Computed values

Q: What does rev-vdW-DF2 give for alpha-SnS (Pnma)?
A: The crystal density is 5.13 g/cm³ and the ΔE vs. competing phases is 6 meV/atom.
In the lab, SnS (Pnma) shows a density of 5.22 g/cm³ (orthorhombic, 298 K).

Task: estimate the r²SCAN+U result for orthorhombic CoSO₄ (Cmcm).
Answer: crystal density 3.84 g/cm³
Measurements on CoSO4 (Cmcm) find a density of 3.86 g/cm³ (α, 298 K, crystallographic).